According to PBEsol+D3(BJ), a chalcopyrite SnBeAs2(110) slab (15.8 Å film) has a theoretical minimum direct energy gap of 0.683 eV.